Computed values

Q: What does r2SCAN meta-GGA give for SnCd₂SiP₄ (No. 82) (+1.2% equibiaxial strain in (110))?
A: The static dielectric constant is 13.

Q: What does r2SCAN meta-GGA give for Sn₂Ge₂SSe₃ (No. 6) (remark: doubtful: it includes the strain energy of another functional's geometry)?
A: The formation energy is -0.3 eV per atom.